First-principles data

Ca2Pt2In (space group C2/c), (100) surface, 9.7 Å film / optB88-vdW / calculated VBM–CBM gap: 0.0 eV